When PbGe<sub>3</sub>Se<sub>4</sub> (Pm) is calculated with B3LYP, the calculated E<sub>g</sub> (direct) is 1.926 eV.

We ran PBE on PtCuGe2 (Pnnm) (remark: doubtful: it includes the strain energy of another functional's geometry) and found that its E<sub>f</sub> is -0.16 eV atom⁻¹.